Computed values

Calculations on ScGeBiTe$_{4}$ [R3m] with optB88-vdW yield a calculated energy band gap of 0.69 eV.
With TM, we obtain for InBiO$_{2}$ [R$\bar{3}$m] a calculated energy band gap of 0.00 eV.
Calculations on Ba$_{4}$AuPTeS [Pm] with SCAN+rVV10 yield a calculated energy band gap of 0.48 eV.
With DFT-HSE06, we obtain for La$_{8}$Sb$_{5}$S$_{3}$ [R$\bar{3}$m] a calculated energy band gap of 0.00 eV.
Calculations on the MgAgP (110) surface [F$\bar{4}$3m] (6.4 Å film) with DFT-HSE06 yield a calculated energy band gap of 0.61 eV.
Calculations on Mg$_{12}$Zn$_{2}$InGa$_{3}$ [P$\bar{6}$] with MS2 yield a calculated energy band gap of 0.00 eV.
Calculations on MnAu$_{2}$Ag$_{6}$ [C2/m] with PBEsol+DMFT yield a calculated energy band gap of 0.00 eV.
Calculations on HfFe$_{4}$Ge$_{2}$ [P4$_{2}$/mnm] with DFT-PBEsol yield a calculated energy band gap of 0.00 eV.